Experimentally, unstrained MnSe (cubic, Fm-3m) has a refractive index of 2.697. MnSe in P-3m1 (+2% biaxial strain parallel to (0001), zero out-of-plane strain) was studied in HSE06+BSE, where its reflectance (589 nm) equals 21.12 % and its refractive index at 589 nm equals 2.700.
Experiment gives Ge (amorphous) a refractive index of 4 (long-wavelength limit). 4H-Ge in P63/mmc was studied in AM05, where its reflectance (589 nm) equals 49.44 %, its refractive index at 589 nm equals 5.041, its optical constant k at λ = 589 nm equals 1.841, its refractive index at 193 nm equals 0.837 and its optical constant k at λ = 193 nm equals 2.601.
Ag2WBr6 in R-3 (ε_biax = +0.75% in the (0001) plane) was studied in r2SCAN+rVV10, where its reflectance (589 nm) equals 16.57 %, its refractive index at 589 nm equals 2.091, its optical constant k at λ = 589 nm equals 0.686, its refractive index at 193 nm equals 2.324 and its optical constant k at λ = 193 nm equals 0.911.
Within DFT-PBEsol, NiGe2P3 in Cm (lattice fixed to that of NiSi2P3) is found to have a reflectance (589 nm) of 39.38 %, a refractive index at 589 nm of 3.619, an optical constant k at λ = 589 nm of 1.595, a refractive index at 193 nm of 1.362 and an optical constant k at λ = 193 nm of 2.670.
Within DFT-PBEsol, VCoNiSi3 in R3m (uniaxial strain ∥ [1-100]: +1.5%) (remark: doubtful: differences from other cells or methods may come from unequal k-meshes, smearings or other settings) is found to have a reflectance (589 nm) of 51.82 %, a refractive index at 589 nm of 4.599 and an optical constant k at λ = 589 nm of 2.613.
Zr2AuAl3 in R-3m was studied in WC, where its reflectance (589 nm) equals 51.98 %, its refractive index at 589 nm equals 3.323, its optical constant k at λ = 589 nm equals 2.999, its refractive index at 193 nm equals 1.157 and its optical constant k at λ = 193 nm equals 2.538.
Experiment gives unstrained HgS (F-43m) a refractive index of 3.37 (at 589 nm, 4-coordinate polymorph). zinc-blende HgS (uniaxial [110] strain of +3.6%, laterally clamped) was studied in DFT-PBEsol, where its reflectance (589 nm) equals 31.59 %, its refractive index at 589 nm equals 3.199, its optical constant k at λ = 589 nm equals 1.036, its refractive index at 193 nm equals 2.128 and its optical constant k at λ = 193 nm equals 1.167.
AlB2-type HfB2 in P6/mmm was studied in MGGAC, where its reflectance (589 nm) equals 51.57 %, its refractive index at 589 nm equals 3.464, its optical constant k at λ = 589 nm equals 2.947, its refractive index at 193 nm equals 1.939 and its optical constant k at λ = 193 nm equals 1.840.
covellite CuS in P63/mmc was studied in DFT-PBEsol, where its reflectance (589 nm) equals 22.18 %, its refractive index at 589 nm equals 2.631, its optical constant k at λ = 589 nm equals 0.583, its refractive index at 193 nm equals 2.193 and its optical constant k at λ = 193 nm equals 1.508.
Within DFT-r2SCAN, V2MoSn in Ama2 is found to have a reflectance (589 nm) of 61.80 %, a refractive index at 589 nm of 3.941, an optical constant k at λ = 589 nm of 4.105, a refractive index at 193 nm of 1.579 and an optical constant k at λ = 193 nm of 1.986.
Cd2GeO4 in I4/mmm (lattice fixed to that of Pb2GeO4) was studied in DFT-r2SCAN, where its reflectance (589 nm) equals 18.89 %, its refractive index at 589 nm equals 2.446, its optical constant k at λ = 589 nm equals 0.434, its refractive index at 193 nm equals 1.804 and its optical constant k at λ = 193 nm equals 0.911.
Within DFT (LDA), ordered SnS0.5Te0.5 in R-3m is found to have a reflectance (589 nm) of 68.41 %, a refractive index at 589 nm of 4.078, an optical constant k at λ = 589 nm of 5.084, a refractive index at 193 nm of 1.259 and an optical constant k at λ = 193 nm of 1.696.
Within r2SCAN+D3(BJ), PICl6 in P-421m is found to have a reflectance (589 nm) of 12.21 %, a refractive index at 589 nm of 2.074, an optical constant k at λ = 589 nm of 0.000, a refractive index at 193 nm of 1.677 and an optical constant k at λ = 193 nm of 0.106.
K2MoF6 in P-3m1 was studied in DFT-PBEsol, where its reflectance (589 nm) equals 5.738 %, its refractive index at 589 nm equals 1.630, its optical constant k at λ = 589 nm equals 0.001 and its refractive index at 193 nm equals 1.551.
CdGeSe in P3m1 was studied in rSCAN, where its reflectance (589 nm) equals 69.70 %, its refractive index at 589 nm equals 3.077, its optical constant k at λ = 589 nm equals 4.899, its refractive index at 193 nm equals 0.908 and its optical constant k at λ = 193 nm equals 1.828.
V2C in Pnma was studied in DFT (LDA), where its reflectance (589 nm) equals 57.49 %, its refractive index at 589 nm equals 4.050, its optical constant k at λ = 589 nm equals 3.550, its refractive index at 193 nm equals 1.595 and its optical constant k at λ = 193 nm equals 2.687.